formula  case  functional  remark  result
the reaction MoF6* + Zn* → MoF5* + ZnF* on Mo(110)  -  harmonic transition-state theory on r²SCAN+rVV10//rev-vdW-DF2  the same calculation in rev-vdW-DF2 missed its lab check on barriers; an adsorbed state has a lower form, perhaps behind a barrier; only an estimate, as no saddle converged; further bonds break past the saddle  log10 of the forward rate constant in s⁻¹ (200 °C, per site at unit coverages) 6.5; log10 of the forward rate constant in s⁻¹ (300 °C, per site at unit coverages) 7.9; log10 of the forward rate constant in s⁻¹ (400 °C, per site at unit coverages) 8.8
*CHCHCHCCCHO + *O → *CCHCHCCCHO + *OH on Ir(211)  -  harmonic transition-state theory on r²SCAN+rVV10//rev-vdW-DF2  the same calculation in rev-vdW-DF2 missed its lab check on barriers  log10 of the forward rate constant in s⁻¹ (200 °C, per site at unit coverages) -3.6; log10 of the forward rate constant in s⁻¹ (300 °C, per site at unit coverages) -0.8; log10 of the forward rate constant in s⁻¹ (400 °C, per site at unit coverages) 1.3; log10 of the backward rate constant in s⁻¹ (300 °C, per site at unit coverages) -2.7
reaction Ru(Me-amd)(CO)* → Ru(Me-amd)* + CO* on Ru(0001)  Me-amd: N,N'-dimethylacetamidinate  harmonic transition-state theory on RPBE//rev-vdW-DF2  close to its periodic image, so may depend on the cell's size  log10 of the forward rate constant in s⁻¹ (200 °C) 8.8; log10 of the forward rate constant in s⁻¹ (300 °C) 9.5; log10 of the forward rate constant in s⁻¹ (400 °C) 10.0; log10 of the backward rate constant in s⁻¹ (300 °C, per site at unit coverages) 11.4
SiCl* + H* -> HCl* + Si* step on the Rh(211) slab  -  harmonic transition-state theory on r²SCAN+rVV10//rev-vdW-DF2  the same calculation in rev-vdW-DF2 missed its lab check on barriers; the energy of spin polarization is rev-vdW-DF2's; may be too high, as its change with spin is borrowed; the path may rise further; only an estimate, as no saddle converged; the slab's lower magnetic state isn't used; a reactant or product has no intact minimum  log10 of the forward rate constant in s⁻¹ (200 °C, per site at unit coverages) -20.9; log10 of the forward rate constant in s⁻¹ (300 °C, per site at unit coverages) -14.8; log10 of the forward rate constant in s⁻¹ (400 °C, per site at unit coverages) -10.4
surface decomposition of C2H2* to CHC* + H* on the Si termination of tetragonal-phase MoSi2(112)  -  harmonic transition-state theory on optB88-vdW//rev-vdW-DF2  the same calculation in rev-vdW-DF2 missed its lab check on barriers  log10 of the forward rate constant in s⁻¹ (200 °C) 4.1; log10 of the forward rate constant in s⁻¹ (300 °C) 5.7; log10 of the forward rate constant in s⁻¹ (400 °C) 6.9; log10 of the backward rate constant in s⁻¹ (300 °C, per site at unit coverages) 2.4; log10 of the reaction probability per collision from the gas (300 °C) 0.0
cyclo[CH(SiI2)CHCHCHCH]* → C5H5* + SiI2* on the Si-terminated (011) surface of MnP-type RhSi (b < a < c)  -  harmonic transition-state theory on rev-vdW-DF2  this method missed its lab check on barriers  log10 of the forward rate constant in s⁻¹ (200 °C) 3.1; log10 of the forward rate constant in s⁻¹ (300 °C) 4.9; log10 of the forward rate constant in s⁻¹ (400 °C) 6.2; log10 of the backward rate constant in s⁻¹ (300 °C, per site at unit coverages) 9.2
HCHO* dissociation to HCO* and H* on the Mo/N termination of β-Mo2N(001)  -  harmonic transition-state theory on RPBE//rev-vdW-DF2  -  log10 of the forward rate constant in s⁻¹ (200 °C) 9.6; log10 of the forward rate constant in s⁻¹ (300 °C) 10.2; log10 of the forward rate constant in s⁻¹ (400 °C) 10.7; log10 of the backward rate constant in s⁻¹ (300 °C, per site at unit coverages) 8.5; log10 of the reaction probability per collision from the gas (300 °C) 0.0
elementary step CH2NCH2* → CH2NCH* + H* at the Ni/Si-terminated (111) surface of NiSi  -  harmonic transition-state theory on r²SCAN+rVV10//rev-vdW-DF2  the same calculation in rev-vdW-DF2 missed its lab check on barriers  log10 of the forward rate constant in s⁻¹ (200 °C) 1.6; log10 of the forward rate constant in s⁻¹ (300 °C) 3.7; log10 of the forward rate constant in s⁻¹ (400 °C) 5.1; log10 of the backward rate constant in s⁻¹ (300 °C, per site at unit coverages) 3.1